Q: What does r²SCAN ΔSCF on HSE06 geometries give for a Si atom (bonded to 3 N at 1.64 to 1.69 Å; 2.1 Å from the defect's centre; 1.8 Å into the amorphous Si3N4 from the interface at the metal face (0001) of Al0.25Ga0.75N) at an N vacancy (charge +3; 1.2 Å into the amorphous Si3N4 from the interface at the metal face (0001) of Al0.25Ga0.75N) in a stack of Si3N4 on the polar faces of Al0.25Ga0.75N (remark: atoms' shifts narrowly missed their lab check; one small model of the interface; a final state kept from drawing electrons into an empty level; the frozen core made Si's shifts 12% too large in test molecules)?
A: The Si 2p chemical shift from the average binding energy in the bulk-like region of the amorphous Si3N4 in the absence of the defect is 1.35 eV.

Task: estimate the HSE06 ΔSCF result for a Si atom (bonded to 5 O at 1.66 to 1.80 Å; 2.6 Å from the defect's centre; 0.5 Å into the amorphous SiO2 from the interface) at an O vacancy (charge +2; 2.0 Å into the amorphous SiO2 from the interface) in a stack of layer of (001)-oriented m-HfO2 with an amorphous SiO2 underlayer (remark: atoms' shifts narrowly missed their lab check; one small model of the interface; atoms move off their sites; the frozen core made Si's shifts 12% too large in test molecules).
Answer: Si 2p chemical shift from the average binding energy in the bulk-like region of the amorphous SiO2 in the absence of the defect 0.06 eV

Q: What does HSE06 ΔSCF give for a Si atom (bonded to 2 Si at 2.34 to 2.35 Å and 2 Ge at 2.38 to 2.44 Å; 3.9 Å from the defect's centre; 4.9 Å into the Si0.5Ge0.5 from the interface) at a Si vacancy (charge -2; 7.7 Å into the Si0.5Ge0.5 from the interface) in a stack of heteroepitaxial Si0.5Ge0.5 on Si(001) constrained to the substrate's in-plane lattice constant (remark: atoms' shifts narrowly missed their lab check; one small model of the interface; not converged with the cell's size; the frozen core made Si's shifts 12% too large in test molecules)?
A: The ΔBE (Si 2p, same atom, with defect minus without) is -0.74 eV.

Q: What does r²SCAN ΔSCF on HSE06 geometries give for a Si atom (bonded to 3 Si at 2.31 to 2.34 Å and 1 In at 2.52 Å; bonded to the added In; 5.2 Å into the Si from the interface) at In on Si's site with added H (charge 0; 3.2 Å into the Si from the interface) in a stack of SiO2 on (001) silicon (remark: atoms' shifts narrowly missed their lab check; one small model of the interface; the frozen core made Si's shifts 12% too large in test molecules)?
A: The ΔBE (Si 2p, same atom, with defect minus without) is -0.40 eV.

Q: What does PBEsol ΔSCF on HSE06 geometries give for a Si atom (bonded to 1 F at 1.58 Å, 2 O at 1.64 to 1.65 Å and 1 N at 1.75 Å; bonded to the added F; 2.4 Å into the amorphous Si4O5N2 from the interface) at an O vacancy with added F (charge 0; spin moment 1 μB; 2.1 Å into the amorphous Si4O5N2 from the interface) in a stack of Si4O5N2 on (001) silicon (remark: atoms' shifts narrowly missed their lab check; one small model of the interface; the mean of any spin-split line; the frozen core made Si's shifts 12% too large in test molecules; includes this model's interface dipole)?
A: The Si 2p CLS vs. the average BE inside defect-free Si is 3.95 eV.

Q: What does HSE06 ΔSCF give for a Si atom (bonded to 1 O at 1.77 Å, 2 Si at 2.42 to 2.43 Å and 1 Hf at 3.08 Å; 1.3 Å from the defect's centre; 0.1 Å into the Si from the interface) at an O vacancy (charge 0; 1.0 Å into the amorphous HfO2 from the interface) in a stack of HfO2 on Si(001) (remark: atoms' shifts narrowly missed their lab check; one small model of the interface; the frozen core made Si's shifts 12% too large in test molecules)?
A: The Si 2p CLS vs. the average BE inside defect-free Si is 0.85 eV.

Task: estimate the PBEsol ΔSCF on HSE06 geometries result for a Si atom (bonded to 1 H at 1.74 Å and 4 C at 1.89 to 1.95 Å; bonded to the added H; 4.7 Å into the 4H-SiC from the interface) at interstitial H (charge -1; 5.5 Å into the 4H-SiC from the interface) in a stack of SiO2 on 4H-SiC(1-100) (remark: atoms' shifts narrowly missed their lab check; one small model of the interface; the frozen core made Si's shifts 12% too large in test molecules).
Answer: ΔBE (Si 2p, same atom, with defect minus without) -0.60 eV, initial-state contribution to the Si 2p core-level shift relative to the same atom without the defect -0.54 eV and final-state relaxation contribution to the Si 2p BE shift vs. the same atom with no defect -0.06 eV

Q: What does r²SCAN ΔSCF on HSE06 geometries give for a Si atom (bonded to 3 O at 1.60 to 1.65 Å and 1 Si at 2.39 Å; 1.3 Å from the defect's centre; 6.2 Å into the amorphous HfSiO4 from the interface) at an O vacancy (charge 0; 5.7 Å into the amorphous HfSiO4 from the interface) in a stack of HfSiO4 on Si(001) (remark: atoms' shifts narrowly missed their lab check; one small model of the interface; the frozen core made Si's shifts 12% too large in test molecules; includes this model's interface dipole)?
A: The Si 2p CLS vs. the average BE inside defect-free Si is 2.55 eV.

Q: What does HSE06 ΔSCF give for a Si atom (bonded to 3 Si at 2.35 to 2.49 Å; 2.1 Å from the defect's centre; 7.5 Å into the Si0.75Ge0.25 from the other interface) at a Si vacancy (charge 0; 7.6 Å into the Si0.75Ge0.25 from the interface) in a stack of heteroepitaxial Si0.75Ge0.25 on Si(001) constrained to the substrate's in-plane lattice constant (remark: atoms' shifts narrowly missed their lab check; one small model of the interface; the frozen core made Si's shifts 12% too large in test molecules)?
A: The ΔBE (Si 2p, same atom, with defect minus without) is -0.01 eV.

Task: estimate the r²SCAN ΔSCF result for C on Si's site next to N on C's site in 4H-SiC (P63mc) (4H polytype, charge -1, on the Si site with 4 C at 1.88 to 1.89 Å and the C site with 4 Si at 1.88 to 1.90 Å, atom: Si with 1 N at 1.77 Å and 3 C at 1.88 to 1.89 Å, 1.8 Å from the defect) (remark: such values missed their lab check; the frozen core may make Si's shifts 10 to 20% too large).
Answer: Si 2p BE shift referenced to the same crystallographic site in the pristine host 0.00 eV, ΔEB(Si 2p) relative to the perfect-crystal Si site average 0.02 eV, Si 2p BE shift due to initial-state effects, relative to the same lattice site in the pristine bulk -0.11 eV and final-state relaxation contribution to the Si 2p BE shift from the perfect-lattice value at the same site 0.11 eV

Q: What does PBEsol ΔSCF on HSE06 geometries give for a Si atom (bonded to 3 O at 1.69 to 1.78 Å and 1 Zr at 3.26 Å; 1.3 Å from the defect's centre; 0.7 Å into the amorphous SiO2 from the SiO2/Hf0.5Zr0.5O2 interface nearest the channel's lower face) at an O vacancy (charge 0; 0.1 Å into the amorphous Hf0.5Zr0.5O2 from the SiO2/Hf0.5Zr0.5O2 interface nearest the channel's lower face) in a stack of Hf0.5Zr0.5O2/SiO2 on Si(001) (remark: atoms' shifts narrowly missed their lab check; one small model of the interface; a final state kept from drawing electrons into an empty level; the frozen core made Si's shifts 12% too large in test molecules)?
A: The ΔBE (Si 2p, same atom, with defect minus without) is -1.08 eV, the initial-state contribution to the Si 2p core-level shift relative to the same atom without the defect is -0.53 eV and the final-state relaxation contribution to the Si 2p BE shift vs. the same atom with no defect is -0.55 eV.

Task: estimate the PBEsol ΔSCF on HSE06 geometries result for a Si atom (bonded to 3 N at 1.70 to 1.71 Å and 1 Sb at 2.62 Å; bonded to the added Sb; 4.7 Å into the amorphous Si3N4 from the other interface) at a Si dangling bond (backed by three N) with Sb in place of the Si (charge -2; 6.5 Å into the amorphous Si3N4 from the interface) in a stack of layer of SiO2 on top of Si3N4 (remark: atoms' shifts narrowly missed their lab check; one small model of the interface; the defect has rebonded away from its first site; the frozen core made Si's shifts 12% too large in test molecules).
Answer: Si 2p chemical shift from the average binding energy in the bulk-like region of the amorphous Si3N4 in the absence of the defect -2.27 eV, Si 2p initial-state shift with respect to the average binding energy in the interior of the amorphous Si3N4 without the defect -1.85 eV and final-state term in ΔEB(Si 2p), taking the interior mean of the defect-free amorphous Si3N4 as zero -0.42 eV

Q: What does HSE06 ΔSCF give for a Si atom (bonded to 4 Si at 2.30 to 2.48 Å; 3.5 Å from the defect's centre; 2.6 Å into the Si from the interface) at an N dangling bond (backed by two Si) with added H (charge +2; 0.1 Å into the amorphous Si3N4 from the interface) in a stack of Si3N4 on (001) silicon (remark: atoms' shifts narrowly missed their lab check; one small model of the interface; includes a wider rearrangement of the stack; the frozen core made Si's shifts 12% too large in test molecules)?
A: The Si 2p CLS vs. the average BE inside defect-free Si is 0.75 eV.

Task: estimate the PBEsol ΔSCF on HSE06 geometries result for a Si atom (bonded to 4 O at 1.53 to 1.78 Å; 2.6 Å from the defect's centre; 3.3 Å into the amorphous SiO2 from the interface) at an O vacancy (charge +2; 3.0 Å into the amorphous SiO2 from the interface) in a stack of orthorhombic-phase (100) Hf0.5Zr0.5O2 on top of a-SiO2 (remark: atoms' shifts narrowly missed their lab check; one small model of the interface; the alloy is an ordered stand-in; the frozen core made Si's shifts 12% too large in test molecules).
Answer: Si 2p chemical shift from the average binding energy in the bulk-like region of the amorphous SiO2 in the absence of the defect 1.72 eV, Si 2p initial-state shift with respect to the average binding energy in the interior of the amorphous SiO2 without the defect 1.89 eV and final-state term in ΔEB(Si 2p), taking the interior mean of the defect-free amorphous SiO2 as zero -0.17 eV

Q: What does HSE06 ΔSCF give for a Si atom (bonded to 3 N at 1.67 to 1.74 Å and 1 O at 1.87 Å; 1.9 Å from the defect's centre; 2.1 Å into the amorphous Si2N2O from the interface) at an N vacancy (charge +1; 2.7 Å into the amorphous Si2N2O from the interface) in a stack of Si2N2O on (001) silicon (remark: atoms' shifts narrowly missed their lab check; one small model of the interface; atoms move off their sites; the frozen core made Si's shifts 12% too large in test molecules)?
A: The ΔBE (Si 2p, same atom, with defect minus without) is 1.31 eV.

Task: estimate the PBEsol ΔSCF on HSE06 geometries result for a Si atom (bonded to 1 O at 1.70 Å, 1 Si at 2.42 Å and 1 Ge at 2.47 Å; 0.0 Å from the defect's centre; at the Si0.5Ge0.5/SiO2 interface at the channel's lower face) at a Si dangling bond (backed by one Ge, one O and one Si) (charge -1; at the Si0.5Ge0.5/SiO2 interface at the channel's lower face) in a stack of HfO2/SiO2/Si0.5Ge0.5(001) (channel strained to Si) (remark: atoms' shifts narrowly missed their lab check; one small model of the interface; the alloy is an ordered stand-in; the frozen core made Si's shifts 12% too large in test molecules).
Answer: ΔBE (Si 2p, same atom, with defect minus without) -1.26 eV, initial-state contribution to the Si 2p core-level shift relative to the same atom without the defect -1.00 eV and final-state relaxation contribution to the Si 2p BE shift vs. the same atom with no defect -0.26 eV

Task: estimate the HSE06 ΔSCF result for a Si atom (bonded to 2 Si at 2.31 to 2.34 Å and 1 Ge at 2.44 Å; 0.0 Å from the defect's centre; 0.7 Å into the Si0.5Ge0.5 from the interface) at a Si dangling bond (backed by two Si and one Ge, a centre of the Pb family) (charge -1; 0.7 Å into the Si0.5Ge0.5 from the interface) in a stack of Si0.5Ge0.5(001)/SiO2 heterostructure with the Si0.5Ge0.5 epitaxially strained to Si (remark: atoms' shifts narrowly missed their lab check; one small model of the interface; the alloy is an ordered stand-in; the frozen core made Si's shifts 12% too large in test molecules).
Answer: ΔBE (Si 2p, same atom, with defect minus without) -1.44 eV

Task: estimate the PBEsol ΔSCF on HSE06 geometries result for a Si atom (bonded to 1 H at 1.46 Å and 3 O at 1.59 to 1.69 Å; bonded to the added H; 0.1 Å into the amorphous Al2O3 from the interface) at an O vacancy with added 2 H (charge +2; 0.4 Å into the amorphous Al2O3 from the interface) in a stack of a-Al2O3 on a-SiO2 (remark: atoms' shifts narrowly missed their lab check; one small model of the interface; includes a wider rearrangement of the stack; the frozen core made Si's shifts 12% too large in test molecules).
Answer: ΔBE (Si 2p, same atom, with defect minus without) 1.11 eV, initial-state contribution to the Si 2p core-level shift relative to the same atom without the defect 1.19 eV and final-state relaxation contribution to the Si 2p BE shift vs. the same atom with no defect -0.08 eV

Q: What does HSE06 ΔSCF give for a Si atom (bonded to 1 H at 1.48 Å and 4 N at 1.79 to 2.08 Å; bonded to the added H; 1.3 Å into the amorphous Si3N4 from the interface at the N face (000-1) of GaN) at interstitial H (charge -1; 1.0 Å into the amorphous Si3N4 from the interface at the N face (000-1) of GaN) in a stack of Si3N4 on polar-face GaN (remark: atoms' shifts narrowly missed their lab check; one small model of the interface; the frozen core made Si's shifts 12% too large in test molecules)?
A: The ΔBE (Si 2p, same atom, with defect minus without) is -1.26 eV.

Q: What does r²SCAN ΔSCF give for a Si–Si defect pair (Si_Zr–Si_Zr) in m-zirconium(IV) oxide (charge 0, atom: Si with 4 O at 1.65 to 1.67 Å, part of the defect) (remark: such values missed their lab check; the frozen core may make Si's shifts 10 to 20% too large)?
A: The Si 2p XPS chemical shift vs. Si on the Zr site (q = 0) is -0.55 eV, the initial-state Si 2p binding-energy shift with respect to the Si_Zr defect with charge 0 is -0.64 eV and the final-state contribution to the Si 2p core-level shift relative to Si on the Zr site in charge state 0 is 0.09 eV.

Q: What does r²SCAN ΔSCF on HSE06 geometries give for a Si atom (bonded to 2 Si at 2.34 to 2.36 Å and 1 Ge at 2.49 Å; 2.1 Å from the defect's centre; 7.8 Å into the Si0.75Ge0.25 from the interface) at a Si vacancy (charge -1; spin moment 1 μB; 8.9 Å into the Si0.75Ge0.25 from the interface) in a stack of Si0.75Ge0.25(001)/SiO2 heterostructure with the Si0.75Ge0.25 epitaxially strained to Si (remark: atoms' shifts narrowly missed their lab check; one small model of the interface; the alloy is an ordered stand-in; the mean of any spin-split line; the frozen core made Si's shifts 12% too large in test molecules)?
A: The Si 2p core-level shift relative to the mean binding energy inside defect-free Si0.75Ge0.25 is -0.63 eV.

Q: What does HSE06 ΔSCF give for a Si atom (bonded to 1 O at 1.66 Å, 2 Ge at 2.35 to 2.36 Å and 1 Si at 2.42 Å; bonded to the added O; 0.7 Å into the Si0.75Ge0.25 from the Si0.75Ge0.25/SiO2 interface at the channel's lower face) at a Si dangling bond (backed by two Ge and one Si) with added OH (charge 0; 0.3 Å into the amorphous SiO2 from the Si0.75Ge0.25/SiO2 interface at the channel's lower face) in a stack of HfO2/SiO2 on Si0.75Ge0.25(001) strained to Si (remark: atoms' shifts narrowly missed their lab check; one small model of the interface; the alloy is an ordered stand-in; the frozen core made Si's shifts 12% too large in test molecules)?
A: The ΔBE (Si 2p, same atom, with defect minus without) is 0.79 eV.

Task: estimate the PBEsol ΔSCF on r²SCAN geometries result for a Si–C defect pair (Si_B–C_B) in h-boron nitride (#194) (at the measured lattice, charge 0, atom: Si with 3 N at 1.75 to 1.82 Å, part of the defect) (remark: such values missed their lab check; the frozen core may make Si's shifts 10 to 20% too large; less sure, as charge may have moved towards the hole).
Answer: Si 2p XPS chemical shift vs. Si on the B site (q = +1) -3.11 eV